Calculated properties

- Cu1 Mg4 Ni1 (101) in P4/mcc, 4.0 Å thin film: DFT (r2SCAN) surface energy σ 1.1 J m⁻²
- Au1 Ca6 Zn5 (010) in Cmmm, 15.3 Å thin film: PET-OMat-S (machine-learned potential) surface energy σ 0.6 J m⁻²
- WAl in Fd-3m, (110) surface, 8.8 Å film: DFT (r2SCAN) surface energy σ 2.4 J m⁻²
- Au1 Pt1 Rh1 Ti1 (100) in I-4m2, 9.9 Å thin film: DFT-PBEsol surface energy σ 2.3 J m⁻²